{"compound": "KO₇V₃", "space_group": "Pmmn, #59", "method": "HSE", "calculated smallest direct band-gap energy Eg,dir [eV]": 1.60}
{"compound": "HgSb₂ (0001) surface", "space_group": "P3̄m1, #164", "method": "r²SCAN", "electron work function [eV]": 4.12}
{"compound": "ScTiN2", "space_group": "I41/amd", "method": "r²SCAN", "modulus of rigidity [GPa]": 191, "Young's modulus (Y) [GPa]": 457}
{"compound": "CGa₂Mn₆", "space_group": "P4/mmm, #123", "method": "r²SCAN", "modulus of rigidity [GPa]": 67, "Young's modulus (Y) [GPa]": 164}
{"compound": "Fe₅Ga₃ (221) surface", "space_group": "Cmmm, #65", "method": "r²SCAN", "H adsorption energy (r2SCAN) [eV]": -0.85, "N adsorption energy (r2SCAN) [eV]": -0.28, "r2SCAN-calculated ΔΔE_ads(H − N) [eV]": -0.57}
{"compound": "La4NiSi5O18", "space_group": "Pm", "method": "HSE", "calculated smallest direct band-gap energy Eg,dir [eV]": 1.56}
{"compound": "Cd₂SeTe (110) surface", "space_group": "I4̄2d, #122", "system": "sites: 1", "method": "the study of adsorption in the RPA (on RPBE's orbitals and r²SCAN+rVV10's structures)", "ΔE_O* (RPA) [eV]": 2.09, "ΔE_S* (RPA) [eV]": 0.61, "RPA adsorption energy difference ΔE_O* − ΔE_S* [eV]": 1.47}
{"compound": "C₁₅Mg₃₂Sn", "space_group": "Im3̄m, #229", "method": "r²SCANh", "formation energy from the elements [eV atom⁻¹]": 0.20}
{"compound": "FeN₁₂Zr₂₃", "space_group": "Pmm2, #25", "method": "GGA-PBEsol", "maximum on-site magnetic moment [Bohr magnetons]": 2.11, "magnetisation μ0M [T]": 0.00, "absolute DOS spin polarization at EF [%]": 0.00, "FM stabilisation energy against the most favourable competing order [meV per magnetic atom]": -30}
{"compound": "silver(I) tricyanomethanide (AgC₄N₃)", "space_group": "Ima2, #46", "method": "r²SCAN+rVV10", "calculated band-gap energy [eV]": 3.67}
{"compound": "NRhZr₃", "space_group": "Cmcm, #63", "method": "r²SCAN", "ΔE for the lowest-energy site swap of two unlike atoms [eV]": 3.66}
{"compound": "CoEr₂Sn₆", "space_group": "Cmmm, #65", "method": "r²SCAN+rVV10", "average volume per atom [Å3/atom]": 23.3}
{"compound": "Mg3HgS4", "space_group": "P-43m", "system": "(210) surface", "method": "r²SCAN+rVV10", "specific surface energy [J m-2]": 0.88}
{"compound": "RbLaAg2Sb2", "space_group": "P-3m1", "method": "r²SCAN+rVV10", "formation energy from the elements [eV atom⁻¹]": -0.72}
{"compound": "Ba₃In₄O₉ (101̄4) surface", "space_group": "R32, #155", "method": "r²SCAN", "specific surface energy [J m-2]": 1.04}
{"compound": "Na₂OSb₂Ti₂", "space_group": "I4/mmm, #139", "method": "r²SCAN+rVV10", "formation energy from the elements [eV atom⁻¹]": -1.26}